First-principles data

## Cu2S [P63/mcm]
hybrid DFT (HSE06) results
mass density: 5.19 g/cm³
ΔE vs. competing phases: -54 meV atom⁻¹
lab value: Cu2S (chalcocite, monoclinic, P21/c): density = 5.6 g/cm³

## Ga3 K1 P4 Zn1 [#156]
G0W0 with spin-orbit coupling results
computed energy band gap: 1.8 eV

## Se1 Zn1
DFT (r2SCAN) results
r²SCAN fraction of the positive part of CTE(300 K) compensated by modes with γi < 0: 14 %
r2SCAN full-QHA average linear CTE at room temperature: 8.2 ppm/K
(∂P/∂T)_V (high-T limit, r2SCAN): 1.59 MPa/K
lab value: linear thermal expansion coefficient = 7.6 10⁻⁶/K (zincblende)

## Be1 Ir2 Ti1 [#225]
DFT-PBEsol results
formation energy: -0.8 eV/atom

## O6 Pb1 Sb1 Sr2 [#14]
r2SCAN+rVV10 results
formation energy: -2.2 eV/atom

## La3 O12 Sc5 [#230]
hybrid DFT (HSE06) results
computed Eg^dir: 5.23 eV
bandgap calculated with spin–orbit coupling (SOC): 5.22 eV
mass density: 4.88 g/cm³
ΔE vs. competing phases: 70 meV atom⁻¹

## Fe8O9 [P-1]
r2SCAN+U results
Λ50 (r2SCAN+U phonon BTE, 300 K): 30.2 nm
Γ_4ph/Γ_total of heat-carrying phonons (r²SCAN+U, T = 300 K): 5 %

## As1 Ca1 Co6 Hf6 Pt1 Sb7 Ti1 [#160], temperature: 300
hybrid DFT (HSE06) results
remark: k-mesh untested
lattice contribution to the thermal conductivity at room temperature, maximum over all directions (Boltzmann transport, HSE06): 9.95 W/(m·K)
average isotopically pure lattice thermal conductivity at room temperature (BTE, HSE06): 7.57 W/(m·K)
300 K lattice thermal conductivity (LTC) along a from the Peierls–Boltzmann equation using HSE06: 9.95 W/(m·K)
κL along b at room temperature (BTE, HSE06): 9.95 W/(m·K)
lattice thermal conductivity along the c axis at room temperature (BTE, HSE06): 2.60 W/(m·K)

## N3 Y2 Zr1 [#12]
DFT (r2SCAN) results
mean atomic volume: 14 Å³ per atom

## TiSn5O12 [Pc]
hybrid DFT (HSE06) results
mass density: 6.53 g/cm³
ΔE vs. competing phases: 16 meV atom⁻¹

## ZnMnMo3O8 [P63mc]
r2SCAN+U results
formation energy: -1.9 eV/atom

## AcSeS [Pnma]
G0W0@r2SCAN (with r2SCAN's spin-orbit coupling added) results
smallest direct bandgap in single-shot GW (G₀W₀) with spin–orbit effects: 2.31 eV
computed Eg,dir − Eg (G0W0+SOC): 1.25 eV

## Co1 Fe4 Ni2 [#166], (101̄0) slab
DFT (r2SCAN) results
E_vac − EF: 4.3 eV

## GeNb2O5S [Cc]
r2SCANh results
static relative permittivity: 31

## Cs2KSc(BO3)2 [P21]
DFT (r2SCAN) results
computed Eg^dir: 4.36 eV

## Ni2AlGe2 [P3m1]
r2SCAN+rVV10 results
formation energy: -0.3 eV/atom

## orthorhombic BiSbSe3 [Pnma]
r2SCAN+rVV10 results
bulk modulus B0: 30 GPa

## K1 S2 V1 [#166]
hybrid DFT (HSE06) results
computed Eg^dir: 2.01 eV

## O9 Ti5 [#2]
r2SCANh results
formation energy: -3.3 eV/atom
lab value: formation enthalpy = -4319.5 kJ/mol (298 K)

## Au2 Co1 Fe1 O4 [#166]
r2SCAN+U results
formation energy: -1.0 eV/atom

## Li3LuAt6 [C2]
r2SCAN+rVV10 results
mass density: 6.83 g/cm³

## Au4 In1 Pt2 [#139]
DFT (r2SCAN) results
mean atomic volume: 17 Å³ per atom

## CdGa2SnP4 [I-4], temperature: 300
Boltzmann equation in PET-MAD, on a structure that the potential relaxed and DFT didn't results
proportion of lattice thermal conductivity due to interband phonon tunnelling at room temperature (Boltzmann transport, machine-learned interatomic potential): 0.23 %
fraction of the scattering of heat-carrying phonons arising from four-phonon (4ph) processes at room temperature in a Boltzmann transport calculation with a machine learning interatomic potential (MLIP): 12.6 %
phonon mean free path at 50% cumulative lattice thermal conductivity at room temperature (BTE, machine-learning potential): 371.7 nm
lattice contribution to the a-axis thermal conductivity at room temperature (MLFF + BTE): 23.94 W/(m·K)
MLIP-BTE κl ∥ b at room temperature: 23.94 W/(m·K)
c-axis lattice thermal conductivity at room temperature from the Boltzmann transport equation with a machine-learned potential: 20.92 W/(m·K)

## Ba1 Fe1 La1 O4 [#107], (101) slab
r2SCAN+U results
specific surface energy: 1.0 J/m2